Crystal; Symmetry; System; Theory; Result
GaInAlBAs₄; Pm; at 1.5 GPa; r2SCAN+D3(BJ)-ATM; average volume per atom 21 Å^3/atom
Ca2Zn2In; Immm; -; PET-MAD-S 1.6 (machine-learned potential); enthalpy of formation -0.4 eV per atom
Ni₃Ge; P6₃/mmc; uniaxially strained by +1.2% along [1-100]; PBEsol; "density of states within about 0.2 eV of the Fermi energy 0.671 states/eV per atom; elastic strain energy 1.149 meV per atom; uniaxial stress (tension positive) 2.845 GPa"
Ga2In2AsSb3; R3m; -; PBEsol; enthalpy of formation -0.1 eV per atom